DFT results

Compound  Space group  System  Functional  Remark  Result
ordered Cd0.625Zn0.375Se  P3m1  neutral selenium monovacancy (site 3 of 8), 48-atom cell  HSE  -  theoretical largest spacing between adjacent energy levels near the Fermi level 1.398 eV; theoretical E_LUMO − E_HOMO 1.398 eV
ordered In0.2Ga0.8As  Cm  -  rev-vdW-DF2  -  theoretical E_LUMO − E_HOMO 0.075 eV
TiAl3-type Pt3V  -  -  PBEsol+DMFT  -  largest screened d-shell local moment in the paramagnetic phase 0.606 μ_B; max. d-shell μ_inst 1.951 μ_B; ratio of the quasiparticle effective mass to the band mass 1.369
CaZn2Sn2  P4/nmm  neutral Zn-on-Sn antisite (4-fold site), 30-atom cell, from the pure elements  PET-OMAD-S (machine-learned potential)  -  defect formation enthalpy ΔHf 0.0 eV
Ti4SnN2O  P-6m2  -  SevenNet-l3i5 (machine-learned potential)  -  formation energy -1.6 eV atom⁻¹
GaPt2Si(001) surface  P21/m  18.7 Å film  r2SCAN+SOC  -  surface formation energy 1.4 J m-2
BaSrSn4O6  Amm2  -  vdW-DF2  doubtful: the cell and its end members may not have kept one structure  alloy formation enthalpy from the Cmcm parent compounds BaSn2O3 and SrSn2O3 -1.062 meV/atom
Bi2AgPtO6  R3  -  optB86b-vdW  -  near-Fermi-level density of states (DOS, window half-width ≈ 0.4 eV) 0.313 states/eV per atom
TiRu5Al4  P4/mmm  (110) surface, 8.5 Å film  GGA-PBEsol  -  surface formation energy 2.6 J m-2
ZnNa2PH(100) surface  P21/m  17.9 Å film  r2SCAN+rVV10  -  CBM depth below vacuum 0.9 eV
ordered Cd0.2Mg0.2Zn0.6O  P1  -  HSE  doubtful: it includes the strain energy of another functional's geometry  alloy formation enthalpy from the I-4 parent compounds CdZn4O5 and CdMg4O5 -4.170 meV/atom
Co3Zr2Hf  P-3m1  -  GGA-PBEsol  doubtful  unit-cell parameter a 4.424 Å; cell length c 10.87 Å; calculated density 9.692 g cm⁻³; avg. NN distance rNN 2.694 Å; minimum distance between any two atoms 2.681 Å
Sc4AsTe4(010) surface  C2/m  4.0 Å film  r2SCAN+SOC  -  near-Fermi-level density of states (DOS, window half-width ≈ 0.2 eV) 0.582 states/eV per atom
MoTiSe4  -  arsenic substitutional on selenium (next to 1 Mo and 2 Ti) in a sheet, 12.5% As  GGA-PBEsol  doubtful  electron work function 5.4 eV
2H-BaNiO3  P63/mmc  Be substituting for Ni, 1 in 6  CAM-B3LYP  -  theoretical E_LUMO − E_HOMO 5.028 eV; total spin magnetic moment of the cell 2 μ_B; maximum local spin moment 0.707 μ_B
Ti10NiSnSb4  C2  neutral Ni-on-Ti antisite (15-fold site), 32-atom cell, from the pure elements  GGA-PBEsol  -  defect formation enthalpy ΔHf 1.0 eV